Br/W(110) with 1.2 Br atoms nm⁻² adsorbed on the originally clean surface, periodic surface cell, 0.85 nm² in area by r2SCAN+rVV10 (remark: from a provisional projection) → initial-state average ICOHP of the back bonds to W left unbroken, for surface W that gains 1 added Br neighbours -2.60 eV, avg. ICOHP (W–W back bonds, intact), after modification, surface W bound to 1 added Br -2.45 eV